DFT results

reactant complex of the gas-phase reaction MoH2Cp2 + Si(O)(OSiH3)2 → MoH(OSiH(OSiH3)2)Cp2, singlet; second reactant: a molecular model of a silanone, which is an Si=O; surface modeled: silica; ωB97M-V//ωB97X-D3(BJ) (remark: not checked against measurements); relative enthalpy at 298 K (vs. separated reactants) -108.8 kJ mol⁻¹